Simulation summary

Crystal  Method  Remark  Result
cubic BaNbO₃(110)/monoclinic AlWO₄(201̄) stack  r2SCAN+rVV10  this method failed a lab check: work of separation  work per unit area to separate the interface into two free surfaces 1.31 J/m2
rhombohedral LiNbO₃(112̄0)/rhombohedral LiTaO₃(112̄0) stack  r2SCAN+rVV10  -  work per unit area to separate the interface into two free surfaces 3.11 J/m2; shortest interatomic distance across the interface 2.01 Å; interfacial dipole energy -0.0248 eV
cubic MgO(100)/orthorhombic FeSe₂(010) stack, coincidence cell 2  r2SCAN+rVV10  -  work per unit area to separate the interface into two free surfaces 0.386 J/m2; shortest interatomic distance across the interface 2.90 Å; interfacial dipole energy -0.262 eV
cubic ZnS(111)A/orthorhombic ThS₂(001) stack  r2SCAN+rVV10  -  work per unit area to separate the interface into two free surfaces 0.937 J/m2; shortest interatomic distance across the interface 2.36 Å; interfacial dipole energy 0.0245 eV